DFT results

Crystal & Space group & Case & Method & Remark & Result \\
\hline
HfPt4Se10 & P-3m1, trigonal & - & GFN1-xTB (tight binding) & doubtful: it relaxed to a cell whose proportions differ from the given one's by over 8% & density of states within about 0.4 eV of the Fermi level 0.510 states/eV per atom \\
MnSeO4 & Cmcm, orthorhombic & - & PBEsol0 & - & calculated band gap 3.44 eV \\
Ga2Al3 & R-3m & - & r2SCAN+SOC & doubtful: it includes the strain energy of another functional's geometry & energy of formation 0.07 eV/atom \\
IrPd2Te6 & P-31m, trigonal & (10-10) slab, film 18.5 angstroms in thickness & vdW-DF2 & - & work function 5.03 eV \\
Ti3Ni2Si4 & C2/m, monoclinic & - & GGA-PBEsol & - & bulk modulus 166 GPa \\
BaLaAu2Zn2 & P-3m1, trigonal & point defect Ga_Zn, 12.5% Ga substitution & LDA & - & density of states within about 0.4 eV of the Fermi level 0.727 states/eV per atom \\
Cd6SSeTe4 & Cm & - & HSE & - & calculated widest gap near the Fermi level 1.323 eV; calculated gap between filled and empty levels 1.323 eV \\
Ag2CuSbSe4 & I-42m, tetragonal & - & r2SCAN+SOC & - & density of states within about 0.2 eV of the Fermi level 0.162 states/eV per atom \\